First-principles data

Compound  System  Functional  Remark  Isotropic part of the ¹³⁹La hyperfine tensor [MHz]  Axial component T of the ¹³⁹La A-tensor (A∥ = a_iso + 2T) [MHz]
hexagonal lanthanum(III) oxide  nitrogen dopant on an oxygen site neighboring a nitrogen dopant on an oxygen site, charge -1, spin 1/2, on the O site with 6 La at a mean 2.73 Å and the O site with 4 La at a mean 2.39 Å, about Cs symmetry, nucleus: La with 6 O at 2.37 to 2.80 Å and 1 N at 2.74 Å, 2.74 Å from the atom with the most spin  PBEsol on HSE06 geometries  this charge is never the stable one; the isotropic part lacks core polarization  -17.3  -1.21